First-principles data

In2Ga3AlSb6 in Pm, neutral Al-on-Ga antisite (site 3 of 3), 24-atom cell, from the pure elements / HSE06 (remark: doubtful: it includes the strain energy of another functional's geometry) / formation energy -0.08 eV
orthorhombic SrCuO2, Ru dopant on a Cu site, on 1 of 8 sublattice sites / r²SCAN / density of states within about 0.4 eV of the Fermi level 0.196 states/eV per atom